CaPtWO₆ [No. 149] | r2SCAN (remark: doubtful) | electron effective mass 3.52 m_e
ordered Mg₀.₂Cd₀.₈Se [No. 82] | HSE06 | electron effective mass 0.14 m_e
ScSbO₄ [No. 65] | TASK | electron effective mass 0.41 m_e
Mg₂Bi₂O₇ [No. 12] | r2SCAN | electron effective mass 0.25 m_e
MgGe₂O₅ [No. 63] | HSE06 | electron effective mass 0.33 m_e
CsBi₂F₇ [No. 65] | WC | electron effective mass 0.56 m_e
Sc₆S₂Se₂Te₅ [No. 12] | r²SCAN+D3(BJ) (remark: doubtful) | electron effective mass 0.60 m_e
In₂SbPS₆ [No. 31] | PBEsol+D3 | electron effective mass 0.42 m_e
CsAg₂I₃ [No. 71] | PBEsol (remark: doubtful) | electron effective mass 0.23 m_e
MgCdZn₂O₄ [No. 65] | N12 | electron effective mass 0.21 m_e
Li₆H₅F [No. 12] | PBEsol | electron effective mass 0.50 m_e
IrPTe [No. 198] | TASK | electron effective mass 0.73 m_e
Zn6SnO8 [Fm-3m] | PBEsol+U | electron effective mass 0.20 m_e
Cd5PbSe4Te2 [P3m1] | r2SCAN | electron effective mass 0.18 m_e
TlHBr [No. 71] | r2SCAN | electron effective mass 0.67 m_e
NaLiAu₂Pb₂Te₄ [No. 3] | N12 | electron effective mass 0.23 m_e
LuTiNO₂ [No. 24] | HISS | electron effective mass 0.70 m_e
W2SnS5Te [Cm] | r²SCAN+rVV10 | electron effective mass 1.27 m_e
Cd₄Zn₃S₇ [No. 160] | PBEsol | electron effective mass 0.14 m_e
BAlPSb [No. 160] | r2SCAN | electron effective mass 0.31 m_e
Bi₄Se₄I₃Br [No. 8] | rVV10 | electron effective mass 0.21 m_e
CaTlSbBr₂Cl₄ [No. 5] | LDA (remark: doubtful) | electron effective mass 1.24 m_e
BaSc2Te4 [Cccm] | WC | electron effective mass 1.17 m_e
Cs₂K₃NaH₄Cl₂ [No. 5] | r2SCAN | electron effective mass 0.61 m_e